Crystal & Space group & System & Functional & Remark & Formation energy [eV] \\
\hline
CaCoF5 & C2/c, no. 15 & neutral Co_i, 28 atoms per supercell, pure elements as reference & PBEsol & not the ground state & -0.49 \\
MgCd3Zn2O6 & Cm, no. 8 & neutral Cd_Zn (site 1 of 2), 24 atoms per supercell, pure elements as reference & r²SCAN+D4 & - & 1.20 \\
MgGaAlSe3Te & P1, no. 1 & neutral Ga_Al, 35 atoms per supercell, pure elements as reference & HSE06 & doubtful: it includes the strain energy of another functional's geometry & 0.67 \\
Pd5SnTe2 & - & neutral Te_Pd (12-fold site) in a sheet, 32 atoms per supercell, pure elements as reference & PBEsol & doubtful & 3.04 \\